When a (0001)-oriented surface of hcp magnesium (5.2 Å thick film) is calculated with PBEsol, the average distance from each atom to its closest neighbor is 3.175 Å, the height difference between the highest and lowest nuclei in the film is 2.632 Å and the smallest interatomic separation is 3.175 Å.

When a freestanding sheet of Ti3SnS8 in P-3m1 (N = 2 layers) is calculated with PBE+rVV10L, the electron work function is 6.13 eV.

We ran MACE-MPA-0+D3(BJ) (machine-learned potential) on Sn2SeS3 in P-3m1 and found that its mean atomic volume is 22.9 Å^3/atom.

We ran PET-OMat-S (machine-learned potential) on a neutral native Sn interstitial (Sn_i) in Sn2CGe in P-4m2 (relative to the pure elements, supercell of 32 atoms) and found that its formation energy is 2.05 eV.

We ran PET-OMAD-S (machine-learned potential) on a (11-20)-oriented surface of CdZnSe2 in P3m1 (10.5 Å thick film) and found that its surface energy per unit area is 0.28 J/m².

When the (11-20) surface of TiAl in P-6m2 (10.0 Å film) is calculated with PBE, the mean density of states in a window of roughly ±0.2 eV centred on EF is 0.835 states/eV per atom.

We ran PBEsol on a (010)-oriented surface of Li2ScBiS4 in C2/m (7.6 Å thick film) and found that its ionization energy is 5.55 eV.

When a (100)-oriented surface of alpha-diniobium carbide in Pnma (21.7 Å thick film) is calculated with optB88-vdW, the electron work function is 3.47 eV.